DFT results

4H-SiC in P63mc, Be on Si's site next to S on C's site, 4H polytype, charge +1, spin 1/2, on the hexagonal site of Si and the quasi-cubic site of C, about C1 symmetry by DD-PBE0 on HSE06 geometries → net spin on all the Be atoms 0.06 electrons, net spin on all the C atoms 0.87 electrons, net spin on all the S atoms 0.02 electrons, net spin on all the Si atoms 0.05 electrons